Computed values

When As1 Ti2 [#139] is calculated with r²SCAN, the lowest optical phonon at the zone centre (negative if imaginary) is 122.1 cm⁻¹.

When CaB2Se4 [Cccm] is calculated with r²SCAN, the lowest optical phonon at the zone centre (negative if imaginary) is 53.53 cm⁻¹, the mean electronic relative permittivity is 5.820 and the long-wavelength refractive index (mean over directions) is 2.413.

When Mg5 S4 Te1 [#119] (-2% (001) biaxial strain) is calculated with SG4, the lowest optical phonon at the zone centre (negative if imaginary) is 40.76 cm⁻¹, the mean electronic relative permittivity is 4.574, the long-wavelength refractive index (mean over directions) is 2.139 and the birefringence (extraordinary less ordinary index) is -0.006.

When Mo1 S8 Ti1 W2 [#156] is calculated with rVV10, the lowest optical phonon at the zone centre (negative if imaginary) is 16.80 cm⁻¹.

We ran GGA-PBEsol on BaSi2 [P4332] (-2.4% biaxial strain in the (001) plane) and found that its lowest optical phonon at the zone centre (negative if imaginary) is 58.35 cm⁻¹.

When Al2 As1 P1 [#166] is calculated with PET-OMat-S (machine-learned potential), the lowest optical phonon at the zone centre (negative if imaginary) is 55.64 cm⁻¹, the mean lattice thermal conductivity at 300 K is 37.22 W/(m K), the lattice thermal conductivity across the c axis at 300 K is 43.87 W/(m K), the lattice thermal conductivity along the c axis at 300 K is 23.92 W/(m K) and the mean lattice thermal conductivity at 300 K with a single isotope of each element is 37.22 W/(m K).

When CsPb2F5 [I4/mmm] is calculated with WC, the lowest optical phonon at the zone centre (negative if imaginary) is 39.65 cm⁻¹.

We ran PET-OMat-S+D3(BJ) (machine-learned potential) on Li2YInSeS3 [Pm] and found that its lowest optical phonon at the zone centre (negative if imaginary) is 62.96 cm⁻¹.